Calculated properties

Q: What does r²SCAN give for Ba3Y2P4 in C2/m?
A: The magnetization M is 0.00 μB/atom.

Task: estimate the r2SCAN+rVV10 result for CdAs2 in I4122.
Answer: magnetization M 0.00 μB/atom

Q: What does r2SCAN+rVV10 give for Cs3Cd2VS6 in C2/c?
A: The magnetization M is 0.00 μB/atom.

Q: What does r²SCAN give for BaZnGe in P63/mmc?
A: The magnetization M is 0.00 μB/atom.

Task: estimate the r²SCAN result for Mg19SiO2N10 in P63/mmc.
Answer: magnetization M 0.00 μB/atom

Q: What does r²SCAN give for LiBe4P3 in R-3m?
A: The magnetization M is 0.00 μB/atom.

Q: What does r2SCAN+rVV10 give for AgHgSe2 in R-3m?
A: The magnetization M is 0.00 μB/atom.

Q: What does r²SCAN give for In4C in P2/c?
A: The magnetization M is 0.00 μB/atom.

Q: What does r²SCAN give for MnCoBe4 in P63mc?
A: The magnetization M is 0.67 μB/atom.

Q: What does r²SCAN give for In2Ga3N5 in C2?
A: The magnetization M is 0.00 μB/atom.

Q: What does r2SCAN+rVV10 give for FeNb3Se8 in P-3m1?
A: The magnetization M is 0.00 μB/atom.

Task: estimate the r²SCAN result for LaPt2B in P6222.
Answer: magnetization M 0.00 μB/atom

Task: estimate the r²SCAN result for LiLuO2 in R-3m.
Answer: magnetization M 0.00 μB/atom

Task: estimate the r2SCAN+rVV10 result for ScAl4Bi4 in P1.
Answer: magnetization M 0.00 μB/atom

Task: estimate the r²SCAN result for YMgAuO3 in P21/c.
Answer: magnetization M 0.00 μB/atom

Task: estimate the r²SCAN result for TiNb4Te2Se6 in P63/mmc (remark: the magnetic order is undecided).
Answer: magnetization M 0.00 μB/atom

Q: What does r2SCAN0 give for LiBePO2F4 in Fdd2?
A: The magnetization M is 0.00 μB/atom.

Q: What does r²SCAN give for CrFeP in P-62m?
A: The magnetization M is 0.00 μB/atom.

Q: What does r²SCAN give for MnTcO4 in Cmmm (remark: the magnetic order is undecided)?
A: The magnetization M is 0.09 μB/atom.

Q: What does r²SCAN give for NaC4O3N2H4Br in C2/c?
A: The magnetization M is 0.00 μB/atom.

Task: estimate the r²SCAN result for Co3SnSi in Pnma.
Answer: magnetization M 0.00 μB/atom

Q: What does r2SCAN+rVV10 give for Y2ZrN2S2 in P21/c?
A: The magnetization M is 0.00 μB/atom.

Task: estimate the r²SCAN result for K3CaY3Te7 in P3m1.
Answer: magnetization M 0.00 μB/atom

Q: What does r2SCAN+U give for Ag7Mg7Fe3AlO3F27 in P3 (remark: the magnetic order is undecided)?
A: The magnetization M is 0.10 μB/atom.

Q: What does r2SCAN+rVV10 give for MgZrAs2Se6 in R-3m?
A: The magnetization M is 0.00 μB/atom.

Q: What does r2SCAN+rVV10 give for Cu2MnHfS4 in Pna21?
A: The magnetization M is 0.00 μB/atom.

Task: estimate the r²SCAN result for TiRu3B2 in C2/m.
Answer: magnetization M 0.00 μB/atom

Task: estimate the r²SCAN result for K2O in Fd-3m.
Answer: magnetization M 0.00 μB/atom

Task: estimate the r²SCAN result for monoclinic CuF2.
Answer: magnetization M 0.00 μB/atom

Q: What does r2SCAN+rVV10 give for Ca5CAs2 in P-1?
A: The magnetization M is 0.00 μB/atom.

Task: estimate the r2SCAN+rVV10 result for Ni3TiTe5 in P21/m (remark: the magnetic order is undecided).
Answer: magnetization M 0.04 μB/atom

Q: What does r2SCAN+U give for HTB-FeF3 in Cmcm?
A: The magnetization M is 0.00 μB/atom.